DFT results

tetragonal Sc3TaPt12 (space group P4/mmm, #123) was studied in DFT (r2SCAN), where its volume equals 15.7 Å³ per atom. Within DFT (r2SCAN), tetragonal ordered Ba0.5Ca0.5F2 (space group I41/amd, #141) is found to have a volume of 16.5 Å³ per atom.